At the HSE06 level, interstitial Hf in Hf7ZrO16 (P-1) (remark: further charges may be stable) shows a transition level (+4/+3) above Ev of 3.31 eV, a transition level (+4/+3) below Ec of 2.27 eV, a triple donor level (+3/+2) above Ev of 3.93 eV, a triple donor level (+3/+2) below Ec of 1.66 eV, a double donor level (+2/+1) above Ev of 4.31 eV and a double donor level (+2/+1) below Ec of 1.27 eV. At the r2SCAN+rVV10 level, the (011) face of BaLaAgS3 (Cmcm) (terminated by Ag over S) shows an Ag surface-atom displacement along the outward normal, referenced to the slab center of -0.14 angstrom. At the r2SCAN with HSE06 band edges level, O on F's site in matlockite-type SrClF (P4/nmm) shows a double donor level (+2/+1) above Ev of 0.33 eV, a double donor level (+2/+1) below Ec of 7.04 eV, a donor level (+1/0) above Ev of 1.87 eV, a donor level (+1/0) below Ec of 5.49 eV, an acceptor level (0/-1) above Ev of 2.55 eV and an acceptor level (0/-1) below Ec of 4.82 eV. According to r2SCAN+rVV10 with HSE06 band edges, the V(Si) defect in monoclinic SiAs (C2/m) (Wyckoff position 4i (0.37, 0, 0.59), at the chemical potential limit that most favours the defect) (remark: further charges may be stable) has an energy of defect formation with the Fermi level at the gap centre of 2.11 eV. At the HSE06 level, the (100) surface of SmMg2H7 (P41212) (ending in H (out of MgH2) over MgH (out of MgH2), 2 H, H, H, Sm2Mg2H2, H, H, 2 H, MgH2, MgH2 and 2 H, from the bulk band edges) (remark: 4f levels left out) shows a CBM depth below vacuum of 2.5 eV. According to r2SCAN+rVV10 with HSE06 band edges, F on Se's site in Zn4TeSe3 (P-43m) has a transition level (+1/-1) above Ev of 1.46 eV and a transition level (+1/-1) below Ec of 0.67 eV. According to r2SCAN+rVV10 with HSE06 band edges, Sb vacancy in CdSiSb2 (I-42d) (remark: further charges may be stable) has a no. of unpaired electrons for defect charge -1 of 0.00 and a no. of unpaired electrons for defect charge -2 of 1. At the r2SCAN with HSE06 band edges level, the Al(Si) defect in feldspar-type SrGa2Si2O8 (at (0.14, 0.42, 0.9), Wyckoff 8f, defect E_form minimized over allowed chemical potentials) shows an E_f(q = +1, EF = E_VBM) of 2.50 eV, an E_f(q = 0, EF = E_VBM) of 2.78 eV and an E_f(q = -1, EF = E_VBM) of 4.02 eV. According to r2SCAN+U, a statistically disordered mixed crystal of SrFe0.75Mo0.25O3 (P4/mmm) has a cell volume per atom of 12 Å³/atom. According to r2SCAN+U, the (131) surface of ScWO4 (Cmmm) (ending in O over O and ScW, from the bulk band edges) has an ionization potential of 5.3 eV. At the HSE06 level, diffusion of interstitial B in CdTe (1+ charge state) shows an E_mig for 3D diffusion of 0.83 eV. According to r²SCAN, a random alloy of Sc3.875As0.125C3 (I-43d) has a ΔE_mix of -8.4 meV atom⁻¹, a mixing enthalpy interaction parameter of -0.485 eV per shared site, a density ρ of 3.91 g/cm³ and a (V − V_Vegard)/V_Vegard of -0.3 %. According to HSE06, the Cr(Y) defect in Y2OS2 (P21/c) (crystallographic site 4e, x/a = 0.36, y/b = 0.55, z/c = 0.25) has a transition level (+2/0) above Ev of 0.77 eV, a transition level (+2/0) below Ec of 2.81 eV, an acceptor level (0/-1) above Ev of 1.31 eV and an acceptor level (0/-1) below Ec of 2.28 eV. At the HSE06 level, BiAs2 (C2/m) shows a calculated band gap energy Eg of the free-standing monolayer of 0.59 eV. At the r²SCAN level, the (010) face of Ca4PNSe (Cmcm) (terminated by Ca over Ca and PSe, from the bulk band edges) shows an ionization potential of 3.2 eV. According to HSE06, the (01-12) face of BaZr(BO3)2 (R-3c) (terminated by O over a half layer of Ba and B, from the bulk band edges) has a CBM depth below vacuum of 1.1 eV.